| formula | space group | case | theory | remark | result |
|---|---|---|---|---|---|
| Be/Sn co-substituted GaN in the layered hexagonal phase, kept flat, with cation-site fractions of 16.7% and 16.7%, respectively | - | cell and ions relaxed to zero stress, single Ga32Be8Sn8N48 SQS cell | DFT (PBEsol) | not checked against measurements | unit-cell edge length a 3.276 Å; cell parameter c 4.887 Å |
| Ta2Si | I4/mcm | off-center O on Si's site | DFT (PBEsol) | not checked against measurements | ΔE_f relative to the most stable O site (Ta-rich limit set by E_f = 0 for a native defect) 0.00 eV; ΔE_f relative to the most stable O site (Si-rich limit set by E_f = 0 for a native defect) 3.13 eV; E_f − E_f,min for O sites at mid-range chemical potentials 1.19 eV |
| O-deficient site (V_O) with added H close to the a-SiO2/a-InGaZnO4 interface | - | a-InGaZnO4 side of interface 2, d = 0.7 Å | HSE06 hybrid DFT | one site in one model | net spin magnetic moment in charge state +1 0.00 μ_B; distance from the H atom to its nearest bonded neighbor, Si, in the +1 charge state 1.606 Å; net atomic charge on the H atom from IAO population analysis, charge state +1 -0.25 e |
| cubic carborundum | #216 | sessile Lomer edge dislocation, Burgers vector 1/2⟨110⟩, line along ⟨110⟩, glide plane (001), core structure: 5/7 ring, dipole array with cores 15 Å apart | r2SCAN meta-GGA | the same calculation in HSE06 missed its lab check; the crystal between the cell's cores is strongly sheared | energy of the highest occupied state above the bulk valence band maximum, taken over both cores, for a bulk band gap of 1.72 eV 0.34 eV; lowest unoccupied level relative to the bulk VBM (over both cores, bulk band gap 1.72 eV) 1.66 eV |